DFT results

compound	space group	system	theory	sum of C atomic spin populations [electrons]	sum of Mg atomic spin populations [electrons]	sum of S atomic spin populations [electrons]	sum of Si atomic spin populations [electrons]
4H-SiC	P63mc	Mg on Si's site next to S on C's site, 4H polytype, charge +1, spin 1/2, on the quasi-cubic site of C and the quasi-cubic site of Si, about C1 symmetry	PBEsol on HSE06 geometries	0.89	0.04	0.01	0.07